1. 4H-silicon carbide, defect pair of vanadium at the Si position and a Si vacancy, 4H polytype, charge -1, spin 1, on the hexagonal site of Si and the quasi-cubic site of Si, about Cs symmetry, nucleus: C with 1 V at 1.77 Å and 2 Si at 1.84 Å, 3.41 Å from the atom with the most spin: DD-PBE0 on HSE06 geometries isotropic ¹³C hyperfine coupling a 3.00 MHz, axial ¹³C hyperfine coupling b (A∥ = a + 2b) 2.29 MHz, net spin on the atom (in its Voronoi cell) 0.050 electrons
2. cubic diamond (carbon), Ge_C–O_C, charge +1, spin 1/2, about Cs symmetry, nucleus: C with 4 C at 1.53 to 1.55 Å, 2.33 Å from the atom with the most spin: r2SCAN on HSE06 geometries (remark: in a test radical the isotropic part was over 25% off the all-electron value) isotropic ¹³C hyperfine coupling a 31.5 MHz, axial ¹³C hyperfine coupling b (A∥ = a + 2b) 3.75 MHz